DFT results

Compound  Space group  Case  Functional  Remark  Electron affinity [eV]  experimental value
ZnCdNCl  R3m  (11-20) slab, d_slab = 6.9 Å  PBE+D3  -  3.5  -
RuTe2  Pa-3  (001) surface, 6.4 Å film  DFT (PBEsol)  -  4.5  -
Ga2NAs  R3m  (11-20) slab, d_slab = 7.2 Å  DFT (PBE)  -  4.3  -
CuCaP  P6_3/mmc  (11-20) slab, d_slab = 6.0 Å  DFT (PBEsol)  -  3.6  -
Sb2SeTe2  Pm  2D form, 3-layer  HSE06@PBE  doubtful  4.6  -
galena (lead monosulfide)  Fm-3m  (001) slab, d_slab = 15.1 Å  DFT (PBEsol)  -  3.7  PbS (Fm-3m): electron affinity = 4.6 eV (300 K)
In2GaAs2Sb  Imm2  (100) surface, 8.6 Å film  vdW-DF2  -  4.1  -
WMoS4  Cm  sheet, 2 layers  vdW-DF-cx  doubtful  4.2  -
rock-salt BaS  Fm-3m  (110) surface, 11.2 Å film  PBE+D3(BJ)  -  2.1  BaS (cubic, Fm-3m): electron affinity = 0.84 eV (800 K)
Al2GaAs3  P3m1  (11-20) slab, d_slab = 8.0 Å  DFT-LDA  -  4.3  -
Cd2MgSeTe2  P3m1  (11-20) slab, d_slab = 6.8 Å  HSE06@PBE  -  3.5  -
GeSi5  Imm2  (010) slab, 11.6 Å thick hydrogen-passivated film  HSE06@PBE  -  3.4  -
gallium(III) antimonide  -  (110) surface slab, thickness ≈ 9 Å  hybrid DFT (HSE06)  -  3.7  -
ordered Hf0.5Zr0.5O2  I4_1/a  (110) slab, d_slab = 3.6 Å  DFT (PBEsol)  -  2.5  -
orthorhombic caesium lead bromide  -  (010) slab, d_slab = 9.1 Å  PBE+D3  -  2.6  -
aluminum(III) oxide  Pbcn  (100) slab, d_slab = 10.6 Å  DFT (r2SCAN)  -  1.8  Al2O3 (amorphous): electron affinity = 3 eV
NaLiY2Se4  C2/m  (010) surface, 4.1 Å film  DFT (PBEsol)  -  2.8  -
SnZrS4  P2/m  2D form, 3-layer  PBE+D3(BJ)  -  6.4  -
SiGe2N4  P2_1/m  (010) slab, d_slab = 7.6 Å  PBEsol+D3  -  4.9  -
orthorhombic ferrous disulfide  -  (001) slab, d_slab = 6.8 Å  hybrid DFT (HSE06)  doubtful: the k-mesh, or the interpolation on it, may be too coarse  4.2  -
wurtzite magnesium telluride  -  (11-20) slab, d_slab = 6.9 Å  DFT (r2SCAN)  -  2.8  -
ilmenite-type ZnSnO3  R-3  (0001) surface, 9.4 Å film  PBEsol+D3(BJ)  -  4.6  -
ZnBaPF  P4/nmm  (100) slab, d_slab = 8.3 Å  HSE06@PBE  -  2.3  -
AlIn2P2As  P3m1  (11-20) slab, d_slab = 8.3 Å  DFT-LDA  -  4.1  -
Cd2CaP2  P-3m1  (11-20) slab, d_slab = 4.3 Å  PBE+D3(BJ)  -  3.6  -
zinc-blende gallium mononitride  -  (110) slab, d_slab = 4.8 Å  DFT (PBEsol)  -  4.3  GaN (P63mc): electron affinity = 4.11 eV (n-type)
rutile germanium(IV) oxide  P4_2/mnm  (001) slab, d_slab = 5.8 Å  DFT (PBE)  -  5.8  -
wurtzite indium monophosphide  -  (11-20) slab, d_slab = 4.1 Å  PBE+D4  -  3.5  InP (cubic, F-43m): electron affinity = 4.4 eV
ordered Mg0.5Zn0.5O  P3m1  (11-20) slab, d_slab = 4.9 Å  DFT-LDA  -  3.9  -
CuPt-ordered Ga0.5Al0.5As  R3m  (11-20) slab, d_slab = 10.1 Å  HSE06@PBE  -  4.1  -
La2SbBi  R-3m  (11-20) surface, 4.6 Å film  DFT (PBE)  -  3.2  -
ordered GeS0.5Se0.5  Pmc2_1  2D form, 3-layer  DFT-LDA  doubtful  3.7  -